- glassy InGaZnO4, Zn atom (neighbours O at 1.94, 1.96 and 2.07 Å; H at 1.62 Å; nearest metal Ga at 2.85 Å; 1.62 Å from the defect) at interstitial H (charge -1; as H on metal; nearest metals Zn at 1.6 Å, Ga at 1.8 Å, Ga at 2.7 Å, In at 3.1 Å and Ga at 3.3 Å): HSE06 ΔSCF on r2SCAN geometries (remark: not checked against measurements; a learned potential made the glass; usually not the lowest form at this charge; without the cell's charged background, about 0.2 eV higher per unit of positive charge) EB(Zn 2p) − ⟨EB(Zn 2p, defect-free film)⟩ 0.19 eV